Calculated properties

DFT-LDA run on perovskite-phase SrTiO3 with Mg occupying 1 of the Sr sites in 4 formula units, stress-free, space group Pm, pseudocubic axes a ≤ b ≤ c (remark: not checked against measurements) finished: lattice constant a = 3.803 Å, lattice constant b = 3.807 Å, lattice constant c = 3.907 Å, volume per formula unit = 56.55 Å³, mean bond angle at the anions that join octahedra = 159.0 degrees, largest deviation of a cell angle from 90° = 1.3 degrees
transition-state theory on rev-vdW-DF2//r2SCAN+rVV10 run on bare TiN(100), reaction MoCl5 → MoCl4* + Cl* at a full inhibitor layer of aniline (bound by aniline → C6H6N* + ½ H2; 4.5 per nm²), less one molecule per cell,, 1.78 nm² cell, gas at 10 Pa (remark: not checked against measurements; from a constrained structure, not a true saddle; the adsorbed precursor is ionized, so this holds only at about one per cell; the top may be a constrained point on the way into the layer; with estimated vibrations) finished: log10 of the net rate per site in s⁻¹, ignoring competing reactions (250 °C) = 4.1, log10 of the net rate per site in s⁻¹, ignoring competing reactions (400 °C) = 3.9, log10 of the net rate per site in s⁻¹, ignoring competing reactions (550 °C) = 3.3
r2SCAN meta-GGA run on amorphous In-Ga-Zn oxide (In:Ga:Zn = 3:2:1), O atom (bonded to 2 In and 2 Ga; 2.48 Å from the defect) at an O vacancy (charge 0; the missing O was bonded to 2 In and 1 Ga; nearest metals In at 1.7 Å, In at 1.8 Å, Ga at 2.4 Å, In at 3.0 Å and Ga at 3.4 Å) (remark: such values missed their lab check; a learned potential made the glass) finished: quadrupole coupling C_Q of ¹⁷O = 3.28 MHz, field-gradient asymmetry η = 0.50
RPBE//r2SCAN+rVV10 run on Co (0001), bare, reaction MoOCl4 → MoOCl3* + Cl*, surface cell area 0.84 nm² (remark: r2SCAN+rVV10 missed its lab check on barriers; a lower path may exist; its electronic state is in doubt) finished: transition-state energy (relative to the separated reactants) = -1.18 eV
optB88-vdW//rev-vdW-DF2 run on loss of one F atom from adsorbed AlH(CH3)F to the Al/Ir-terminated IrAl(110) surface, leaving AlH(CH3)* and F* (remark: this method puts whole depositions too far uphill; a bond is so stretched that an adsorbate may be little more than its pieces) finished: reaction energy (each species adsorbed separately) = 0.96 eV
r2SCAN (VASP) run on GaP (gallium(III) phosphide) in #216, P-site Sb at the (111) ISF, charge state 0 (remark: not checked against measurements) finished: segregation energy (on the site nearest the fault plane, negative if bound) = -0.042 eV
r2SCAN with semicore states run on amorphous multicomponent oxide with In, Ga and Zn cations in a mole ratio of 4:1:1, In atom (bonded to 6 O at 2.09 to 2.25 Å), melt-quench model no. 1, without defects (remark: such values missed their lab check, which had only other elements; a learned potential made the glass) finished: quadrupole coupling C_Q of ¹¹⁵In = -166 MHz
HSE06 on r2SCAN+rVV10 geometries run on La_Hf–V_O pair at the 180° (100) DW in polar o-phase HfO2 (Pca2_1), tetragonal order retained and polar layers in registry across the DW, defect charge +1, sites (0.5, 0, 0.5) and (0.25, -0.25, 0.75) of the nonpolar reference cell, O site coordination 3, 1 pair/51 Å² of DW, DW propagation by intra-tetrahedral O displacement (remark: not checked against measurements; depends on the cell's width) finished: barrier for the same area of wall without the defect = 0.337 eV
r2SCAN meta-GGA run on amorphous multicomponent oxide with In, Ga and Zn cations in a mole ratio of 1:1:4, In atom (bonded to 5 O; to 6 O without the defect; 2.44 Å from the defect) at an O vacancy (charge +2; the missing O was bonded to 1 In and 3 Zn; nearest metals Zn at 2.0 Å, Zn at 2.3 Å, In at 2.4 Å, Zn at 2.6 Å and Zn at 3.3 Å) (remark: not checked against measurements; a learned potential made the glass; without the cell's charged background, about 0.2 eV higher per unit of positive charge; with the core hole its sign may differ) finished: initial-state In 1s binding-energy shift (relative to its element's mean in the defect-free film) = 0.49 eV, initial-state In 1s binding-energy shift (relative to the same atom without the defect) = 0.68 eV
ωB97M-V/SMD//B3LYP-D4 run on the aqueous cleavage of the Si-O bond of Si(OH)2F-OH by H3PO4, 3 further explicit waters, etchant at 1 mol/L, associative path (remark: this method missed its lab check) finished: gas-phase electronic part of the Gibbs energy barrier at 25 °C = -138.1 kJ/mol, continuum solvation part of the Gibbs energy barrier at 25 °C = 106.7 kJ/mol, zero-point part of the Gibbs energy barrier at 25 °C = 14.1 kJ/mol, thermal enthalpy part of the Gibbs energy barrier at 25 °C = -4.4 kJ/mol, entropic (-TΔS) part of the Gibbs energy barrier at 25 °C = 63.3 kJ/mol
r2SCAN-D4//ωB97X-D3(BJ) run on gas-phase dissociation GaEt2Cl → GaEt2 + Cl (remark: not checked against measurements) finished: bond dissociation energy at 0 K = 4.69 eV
ωB97M-V/SMD//B3LYP-D4 run on F⁻-induced Si–C bond scission in Si(OSiH3)3–CH3 (low-k SiCOH cluster model) in aqueous solution, 3 extra explicit H2O, [etchant] = 1 M, associative pathway (remark: this method missed its lab check) finished: electronic energy of the reactant complex relative to the separated reactants = -29.3 kJ/mol, electronic energy of the first transition state relative to the separated reactants (Si-F forms) = -23.8 kJ/mol, electronic energy of the intermediate relative to the separated reactants (adduct) = -35.2 kJ/mol, electronic energy of the second transition state relative to the separated reactants (Si-O forms, Si-C breaks and H transfer) = 107.4 kJ/mol, electronic energy of the product complex relative to the separated reactants = -135.9 kJ/mol